- GdCuW2O8 (P-1), temperature: 300, mass of: Cu, mass: 7.0: Boltzmann equation in r2SCAN+U, with Cu's mass set to 7 (remark: without scattering by spins) Tr(κph)/3 at T = 300 K from the phonon Boltzmann equation at the r2SCAN+U level, with one atomic species assigned a different mass 1.54 W/(m·K), lattice thermal conductivity along the most conductive direction at 300 K from the Boltzmann transport equation (r2SCAN+U, atomic mass of one element changed) 1.77 W/(m·K), κ_lat along the lowest-conductivity axis (T = 300 K, BTE, r²SCAN+U, mass of one atomic species changed) 1.32 W/(m·K), ratio of highest to lowest directional lattice thermal conductivity at 300 K from the Boltzmann transport equation with r2SCAN+U and a modified atomic mass for one element 1.34, isotopically pure κ_lat at 300 K (orientational average, phonon BTE, r²SCAN+U, mass substitution on one element) 1.55 W/(m·K), a-axis lattice thermal conductivity at 300 K (BTE, r2SCAN+U, atomic mass of one element modified) 1.38 W/(m·K)